Simulation summary

We ran PBEsol on the W-Ni-Ir-Co compound WNiIrCo in Ama2 and found that its mean distance from Ni to its 12 nearest neighbours is 2.601 Å.
We ran r2SCAN on the Zr-Ni-Pt compound ZrNiPt7 in Fmm2 and found that its mean distance from Ni to its 12 nearest neighbours is 2.758 Å.
We ran PBEsol on the Fe-Pt-Ni compound Fe4Pt3Ni2 in C2/m and found that its mean distance from Ni to its 12 nearest neighbours is 2.603 Å.
When the Fe-Pt-Ni compound Fe2PtNi6 in C2/m is calculated with PBEsol, the mean distance from Ni to its 12 nearest neighbours is 2.502 Å.
When NiPtAg4Cu10 in Pm is calculated with r2SCAN, the mean distance from Ni to its 12 nearest neighbours is 2.676 Å and the mean distance from Pt to its 12 nearest neighbours is 2.693 Å.
We ran PBEsol on the Au-Cu-Ni compound Au5CuNi3 in Fmm2 and found that its mean distance from Ni to its 12 nearest neighbours is 2.705 Å.
When the Co-Ni-Pt compound Co2NiPt2 in Amm2 is calculated with r2SCAN, the mean distance from Ni to its 12 nearest neighbours is 2.627 Å.
We ran r2SCAN on the W-Ru-Co-Ni compound W8Ru6CoNi in Cmmm and found that its mean distance from Ni to its 12 nearest neighbours is 2.718 Å.
When the Mn-Fe-Co-Ni compound Mn6Fe6Co2Ni in Cm is calculated with PBEsol, the mean distance from Ni to its 12 nearest neighbours is 2.443 Å and the mean distance from Co to its 12 nearest neighbours is 2.437 Å.
When Ni4Au3In2 in C2/m is calculated with r2SCAN, the mean distance from Ni to its 12 nearest neighbours is 2.768 Å.
When the Ir-Rh-Ni-Pt compound Ir4Rh6NiPt3 in P1 is calculated with r2SCAN, the mean distance from Ni to its 12 nearest neighbours is 2.680 Å.
When Nb4CoNi5Al2 in Amm2 is calculated with r2SCAN, the mean distance from Ni to its 12 nearest neighbours is 2.625 Å.